Al(CH3)F2* dissociation to AlF2* + CH3* on NiAl(100)-Al
functional: rev-vdW-DF2
Al-C separation at the saddle point for the dissociating bond: 2.53 Å
imaginary frequency of the transition state (magnitude, rigid slab): 71 cm-1
q_Bader(ads) at the TS: -1.30 e
zero-point energy correction to the forward activation energy: -0.01 eV